First-principles data

gaseous In(O2CH)2, name: bis(formato)indium / binary-encounter-Bethe (BEB) theory on G0W0 levels//ωB97X-D3(BJ) (remark: not checked against measurements) / total ionization cross section at an incident electron energy of 70 eV 13.9 Å² / total ionization cross section at an incident electron energy of 100 eV 14.2 Å² / total ionization cross section at an incident electron energy of 200 eV 12.3 Å² / total ionization cross section at an incident electron energy of 500 eV 7.80 Å² / total ionization cross section at an incident electron energy of 1000 eV 4.89 Å²
the aqueous cleavage of the Si-Si bond of Si(OSiH3)(SiH3)2-SiH3 (a cluster model of silicon under its native oxide) by OH⁻, 3 further explicit waters, etchant at 1 mol/L, associative path / LC-ωPBE-D3(BJ)/SMD//B3LYP-D4 (remark: this method missed its lab check) / overall free-energy barrier ΔG‡ (25 °C, largest climb from the reactants or any earlier minimum) 41.8 kJ/mol / log10 k (Eyring, per bond, k in s⁻¹, 25 °C, 1 M etchant) 5.5